First-principles data

crystal	system	theory	remark	result
amorphous HfO$_2$ with 6.7 × 10¹⁴ F atoms/cm²	reaction MoO2Cl2 → MoO2Cl* + Cl* at a full inhibitor layer of (dimethylamino)trimethylsilane (bound by SiMe3(NMe2) + F* → C2H6N* + SiC3H9F; 2.5 per nm²), 1.19 nm² cell, gas at 10 Pa	transition-state theory on HSE06-D3(BJ)//r²SCAN+rVV10	not checked against measurements; from a constrained structure, not a true saddle; one patch of a glass that a learned potential made; the product can fall back, so it assumes a further step that takes 1 s; the slab has a lower form; with estimated vibrations	log10(net TOF / s⁻¹) at 250 °C, without competing reactions -1.1; log10(net TOF / s⁻¹) at 400 °C, without competing reactions -3.7; log10(net TOF / s⁻¹) at 550 °C, without competing reactions -5.4
Ru(0001) (clean surface)	reaction HfCl4 → HfCl3* + Cl* at a full inhibitor layer of benzenethiol (bound by PhSH → C6H5S* + ½ H2; 1.9 per nm²), less one molecule per cell,, 1.57 nm² cell	optB88-vdW//r²SCAN+rVV10	not checked against measurements	transition-state energy relative to the separated reactants -2.25 eV; energy barrier with respect to the adsorbed state 0.33 eV; change in transition-state energy on inhibition, inhibited minus uninhibited, most favourable site on each surface -0.01 eV; reaction energy from the separated reactants to the adsorbed products -2.37 eV
Cu$_2$O(100) surface bearing 5.6 bridging OH groups per nm², representing the native oxide of copper	bis(ethylcyclopentadienyl)ruthenium adsorbed on a full inhibitor layer of 3-hexyne (bound by hexyne + H* → C6H11*; 2.8 per nm²), less one molecule per cell,, 1.43 nm² cell	transition-state theory on r²SCAN+rVV10	not checked against measurements; with estimated vibrations	Arrhenius activation energy E$_a$,des for desorption of the intact molecule, T = 250 °C 0.98 eV; log₁₀ of the Arrhenius prefactor for desorption of the intact molecule, in s⁻¹, at 250 °C 18.2; log10 of the rate coefficient for molecular desorption in s⁻¹ at 150 °C 6.6; log10 of the rate coefficient for molecular desorption in s⁻¹ at 250 °C 8.8; log10 of the rate coefficient for molecular desorption in s⁻¹ at 350 °C 10.3
clean TiN(100)	reaction Ru(EtCp)(NC4H4) → C11H12NRu* + H* (by C-H scission, on the surface's metal atoms; Ru(EtCp)(NC4H4) = (ethylcyclopentadienyl)(pyrrolyl)ruthenium) at a full inhibitor layer of butanethiol (bound by BuSH → C4H9S* + ½ H2; 5.6 per nm²), 1.78 nm² cell, gas at 10 Pa	transition-state theory on r²SCAN+rVV10	not checked against measurements; a structure isn't fully relaxed; from a constrained structure, not a true saddle; the inhibitors move aside, over an unknown barrier; the reference layer relaxed to a lower form; with estimated vibrations	log10 of the reaction probability at 250 °C -61.0
bare Ir(111)	reaction [C5H14NSi]* + MoO2Cl2 → Cl* + [C5H14NSi]MoO2Cl* at a full inhibitor layer of (dimethylamino)trimethylsilane (bound by SiMe3(NMe2) → SiC5H14N* + ½ H2; 1.9 per nm²), 1.59 nm² cell, gas at 10 Pa	transition-state theory on optB88-vdW//r²SCAN+rVV10	not checked against measurements; an unconfirmed saddle; the product can fall back, so it assumes a further step that takes 1 s; with estimated vibrations	log10(net TOF / s⁻¹) at 250 °C, without competing reactions -13.4; log10(net TOF / s⁻¹) at 400 °C, without competing reactions -13.4; log10(net TOF / s⁻¹) at 550 °C, without competing reactions -13.4
W(110) (clean surface)	reaction Ta(NtBu)(NMe2)3 → C10H26N4Ta* + H* (by C-H scission; Ta(NtBu)(NMe2)3 = (tert-butylimido)tris(dimethylamido)tantalum) at a full inhibitor layer of butanethiol (bound by BuSH → C4H9S* + ½ H2; 6.1 per nm²), 1.48 nm² cell	rev-vdW-DF2//r²SCAN+rVV10	not checked against measurements; from a constrained structure, not a true saddle	transition-state energy relative to the separated reactants 6.33 eV; energy barrier with respect to the adsorbed state 6.85 eV; change in transition-state energy on inhibition, inhibited minus uninhibited, most favourable site on each surface 9.71 eV
amorphous SiO$_2$ with 4.1×10¹⁴ OH/cm²	bis(ethylcyclopentadienyl)ruthenium adsorbed on a full inhibitor layer of benzoic acid (bound by PhCOOH + OH* → C7H5O2* + H2O; 3.4 per nm²), less one molecule per cell,, 1.45 nm² cell, gas at 10 Pa	transition-state theory on HSE06-D3(BJ)//r²SCAN+rVV10	not checked against measurements; one patch of a glass that a learned potential made; the slab has a lower form; with estimated vibrations	log10 of the equilibrium site occupancy (fraction of sites) by the intact molecule at 250 °C, neglecting reactions -3.1
Mo(110) (clean surface)	reaction MoO2Cl2 → MoOCl2* + O* at a full inhibitor layer of pyridine (bound by pyridine → C5H4N* + ½ H2; 4.6 per nm²), 1.54 nm² cell	r²SCAN+rVV10	other bonds change too; the inhibitors move aside, over an unknown barrier	Bader charge on the reacting O atom in the transition state -1.11 e
β-Si$_3$N$_4$(0001) terminated with 6.0 Cl/nm² and 6.0 NH/nm²	reaction HfCl4 → HfCl4 (which only trades Cl with the surface, and is left with no bond to it), 1.50 nm² cell	rev-vdW-DF2//r²SCAN+rVV10	not checked against measurements; a product has no bond to the surface, and might desorb	reaction energy from the separated reactants to the adsorbed products -0.28 eV
amorphous WO3 with 4.1 OH per nm² (a model of tungsten's native oxide)	reaction C5H13O3Si* + H2 → C5H14O3Si + H* at a full inhibitor layer of trimethoxy(propyl)silane (bound by Si(nPr)(OMe)3 + H* → SiC5H13O2* + CH4O; 2.0 per nm²), 1.46 nm² cell, gas at 10 Pa	transition-state theory on rev-vdW-DF2//r²SCAN+rVV10	r2SCAN+rVV10 missed its lab check on layers' densities and losses; one patch of a glass that a learned potential made; the adsorbed and transition states count from slightly different forms of the surface; the reference surface relaxed to a lower form	log10(net TOF / s⁻¹) at 150 °C, without competing reactions -21.8; log10(net TOF / s⁻¹) at 250 °C, without competing reactions -17.1; log10(net TOF / s⁻¹) at 350 °C, without competing reactions -14.0; log10(net TOF / s⁻¹) at 450 °C, without competing reactions -11.7
amorphous Al2O3 with 7.2 OH per nm²	reaction Ru(cymene)(chd) → Ru(cymene)* + chd (Ru(cymene)(chd) = (1,3-cyclohexadiene)(p-cymene)ruthenium), 1.11 nm² cell, gas at 10 Pa	transition-state theory on optB88-vdW//r²SCAN+rVV10	r2SCAN+rVV10 missed its lab check on sticking probabilities; a lower path may exist; crowded by its periodic images; includes a surface proton's move; one patch of a glass that a learned potential made; the products lie above the transition state; the saddle may be that of another motion; the slab has a lower form	log10(k/s⁻¹) from the adsorbed state at 250 °C -0.6
rutile SnO$_2$(110) terminated by 4.7 terminal and 4.7 bridging OH groups per nm²	bis(cyclopentadienyl)ruthenium adsorbed, 1.29 nm² cell, gas at 10 Pa	transition-state theory on rev-vdW-DF2//r²SCAN+rVV10	not checked against measurements; an electron probably moves on adsorption; sensitive to the slab's thickness	log10 of the equilibrium site occupancy (fraction of sites) by the intact molecule at 250 °C, neglecting reactions -7.3